Calculated properties

We ran PBE on Li2TaNbO6 (R-3) (+0.8% uniaxial strain along [1-100]) and found that its calculated bandgap energy is 2.8 eV.
When InGaP2 (P-4m2) (on the lattice of InGaAs2) is calculated with PBE (remark: doubtful: the gap is so narrow that the bands may be crossed or inverted), the calculated bandgap energy is 0.0 eV. Experimentally, unstrained InGaP2 (phase not stated) has a band gap of 1.8 eV.
We ran vdW-DF-cx on O6SnSr2Zr (I4/m, No. 87) and found that its calculated bandgap energy is 4.0 eV.
We ran r²SCAN on GdErV2O8 (I-4m2) (remark: doubtful: the run may have ended in a false, metastable or unconverged electronic or spin state) and found that its calculated bandgap energy is 0.0 eV.